Compound  Space group  System  Functional  Remark  Result
tetragonal Ti4NiCu3  P4mm, #99  -  SevenNet-0 (machine-learned potential)  -  ΔHf -0.20 eV atom⁻¹
trigonal BeCd2Zn3Te6  P3m1, #156  -  LDA  -  electron band mass 0.07 mₑ
tetragonal Al2ZnGeN4  I-4, #82  -  r²SCAN  -  frequency of the lowest Γ-point optical mode (negative values denote imaginary frequencies) 202.3 1/cm
trigonal GaAl3AsBi3  P3m1, #156  -  LDA  -  elastic tensor component C33 110.5 GPa; elastic tensor component C44 22.19 GPa; νH 0.276; vL (polycrystal) 3.740 km/s; shear sound speed (polycrystalline) 2.081 km/s; elastic-constant Debye temperature TD 225.6 K
C11b MoGe2  -  uniaxial [001] strain of +1.6%, laterally clamped  HSE06  without LO-TO splitting  maximum zone-center phonon frequency (no LO-TO splitting) 268 1/cm
triclinic CsTaOI3Br  P1, #1  -  SevenNet-l3i5+D3(BJ) (machine-learned potential)  -  bulk modulus K 16 GPa
tetragonal Ag2HgSnTe4  I-42m, #121  -  r²SCAN  -  ρ 6.382 g/cm³; mean nearest-neighbor separation 2.791 Å; lattice parameter along the a axis 6.473 Å; unit-cell edge length c 12.98 Å; mean distance between the silver site and the 4 closest atoms 2.776 Å
In7PAs6  R3m  +2% uniaxial strain along [11-20], other dimensions held  SevenNet-0+D3(BJ) (machine-learned potential)  -  strain energy 2.640 meV atom⁻¹; σ (uniaxial, tension positive) 1.456 GPa
monoclinic Rb2ThSnS4  P2/m, #10  -  PBEsol  -  ΔHf -1.40 eV atom⁻¹
Ni2GeSi  Pmc21  -  r²SCAN  -  ΔHf -0.35 eV atom⁻¹
trigonal ordered MgS0.5Te0.5  P3m1, #156  -  HSE06  -  atomic volume 27.8 A^3/atom
cubic AcSCl  F-43m, #216  (111) biaxial strain, ε = -1%  PET-OMat-S (machine-learned potential)  -  strain energy 1.256 meV atom⁻¹; ⟨σ∥⟩ (tension positive) -0.688 GPa
orthorhombic ordered Si0.5Sn0.5  Imm2, #44  -1.5% [001] uniaxial strain  r²SCAN  -  maximum first-shell Si–neighbour separation r_max 2.619 Å; average transverse strain 0.401 %
cubic ZrRu2Si  Fm-3m, #225  -2% [001] uniaxial strain  GW (G0W0@r²SCAN)  -  calculated band gap Eg 0.53 eV
In3Ga3As4Sb2  P3m1  -  vdW-DF-cx  -  atomic volume 28.4 A^3/atom
tetragonal Hf3Ru2Au  P4/mmm, #123  -  SG4  -  mean density of states in a window of roughly ±0.2 eV centred on EF 0.498 states/eV per atom